Calculated properties

According to DFT-PBEsol, ZrIn2MgN4 (I-42m) has a volume of 14.8 Å³ per atom.
At the MS-B86bl level, Ag2LiSO4F (P-42m) shows a volume of 13.6 Å³ per atom.
According to DFT-PBEsol, Ga3Ni2Pt (P4/mmm) has a volume of 12.8 Å³ per atom.
According to MACE-MPA-0 (machine-learned potential), Ir5Re (Cmmm) has a volume of 14.5 Å³ per atom.
According to DFT-PBEsol, TiSi3C4 (P3m1) (ε_[0001] = +1.6%, uniaxial) has a volume of 11.1 Å³ per atom.
At the HSE12s level, MoWSi4C6 (P3m1) shows a volume of 11.0 Å³ per atom.
According to PET-OMAD-S (machine-learned potential), TiW2Nb2Ta (Cmmm) has a volume of 16.7 Å³ per atom.
At the DFT-r2SCAN level, alpha-NaFeO2-type SrHfN2 (R-3m) shows a volume of 14.3 Å³ per atom.
At the HISS level, ZnCoRuTa (F-43m) shows a volume of 13.4 Å³ per atom.
According to r2SCAN+D3(BJ), ZnN6 (P2_1/c) (ε_[010] = +1.5%, uniaxial) has a volume of 13.5 Å³ per atom.
According to r2SCAN+D3(BJ)+SOC, WPtCu (P4/nmm) (-1% biaxial strain in the (110) plane) has a volume of 13.8 Å³ per atom.
At the DFT-r2SCAN level, Ag2BeSiTe4 (I-4) shows a volume of 28.1 Å³ per atom.